Simulation summary

cubic AlP(110) surface, 3.9 Å film | PBEsol | electron affinity: 3.9 eV
fluorite CdF2(111) surface, 12.5 Å film | r²SCAN | mean NN distance: 2.341 Å | slab thickness d between the centres of the outermost atoms: 10.96 Å | minimum distance between any two atoms: 2.341 Å
InAlN2 (space group No. 26), under +0.8% of biaxial strain in the (001) plane (on the ordered crystal's own axes) | PBE | a: 3.348 Å | length of lattice vector b: 5.863 Å | c: 5.399 Å
TiBrCl(100) surface (space group No. 129), 9.2 Å film | PET-OMat-S+D3(BJ) (machine-learned potential) | surface formation energy: 0.3 J m-2
BN (space group P-6m2), sheet, 1 layer | rev-vdW-DF2 | electron effective mass: 0.95 m_e
TiV3Al2C2 (space group No. 156) | PET-OMat-S (machine-learned potential) | E_form: -0.6 eV per atom
CoCl2, neutral Co-on-Cl antisite in a sheet, 36-atom cell | PBE (remark: doubtful) | electron affinity: 5.9 eV
BiSbI6 (space group R3) | revPBE+D3 | harmonic average of the effective mass of holes over crystal directions: 1.444 m_e
Ni3Fe(100) surface (space group No. 59), 6.1 Å film | PBE | surface formation energy: 2.0 J m-2
In2AlPAs2 (space group Cm), (010) surface, 4.1 Å film | RPBE | electron affinity: 3.4 eV
MoSi2C3 (space group No. 156), neutral C vacancy (site 5 of 6), 48-atom cell, from the pure elements | PBEsol | E_f: 0.2 eV
TaReSi4 (space group No. 12) | PBE | E_form: -0.4 eV per atom